compound, system, theory, remark, number of contacts per unit area between film Mg and electrode Ti atoms [per nm²], minimum Mg(film)–Ti(electrode) interatomic distance d_min [Å], mean interfacial bond length between film Mg and electrode Ti [Å]
"capacitor at V = 0 (film: wurtzite Zn0.67Mg0.33O (0001), both electrodes: TiN (111) with N termination)", "abrupt single-domain model, film of 8 cation layers, zigzag-chain ordering of the minority cation, NaCl-type TiN coherently strained to the film, at the interface where P points from the electrode into the film", r²SCAN+rVV10, not checked against measurements; the electrode is strained by up to 6.1%; an electrode reconstructed, 3.7, 2.91, 2.91